Calculated properties

When AlBiO$_3$ in R3m (uniaxially strained by +1.5% along [11-20]) is calculated with GLLB-SC, the calculated smallest direct gap is 5.010 eV. We ran DFT (PBE) on ZnMgO$_2$ in Cm (uniaxially strained by +1.5% along [010]) and found that its electron effective mass is 0.26 electron masses.